Computed values

According to PET-MAD-S 1.6 (machine-learned potential), InGaPSb (P222₁) (with the lattice vectors of InAlPSb) has a shear modulus (VRH average) of 29.12 GPa, a Hill-averaged Young's modulus of 74.13 GPa, an isotropic Poisson ratio (VRH) of 0.273, a polycrystalline longitudinal sound velocity of 4.259 km/s, a polycrystalline shear wave velocity of 2.380 km/s and a Debye temperature derived from elastic moduli of 262.2 K.

According to MACE-MPA-0 (machine-learned potential), Cd₆BeTe₇ (R3m) has a shear modulus (VRH average) of 12.03 GPa, a Hill-averaged Young's modulus of 32.48 GPa, an elastic stiffness c11 of 53.18 GPa, an elastic stiffness c12 of 27.54 GPa, an elastic stiffness c13 of 23.93 GPa and an elastic stiffness c33 of 68.58 GPa.

At the PBEsol level, Hf₄Ru₅Li (P4/mmm) shows a shear modulus (VRH average) of 77.24 GPa, a Hill-averaged Young's modulus of 203.7 GPa, an elastic stiffness c11 of 337.9 GPa, an elastic stiffness c12 of 120.0 GPa, an elastic stiffness c13 of 108.6 GPa and an elastic stiffness c33 of 330.7 GPa.

According to MACE-MPA-0 (machine-learned potential), SrCo₃O₄ (Cmmm) has a shear modulus (VRH average) of 35.21 GPa, a Hill-averaged Young's modulus of 89.52 GPa, an isotropic Poisson ratio (VRH) of 0.271, a polycrystalline longitudinal sound velocity of 4.900 km/s, a polycrystalline shear wave velocity of 2.745 km/s and a Debye temperature derived from elastic moduli of 372.3 K.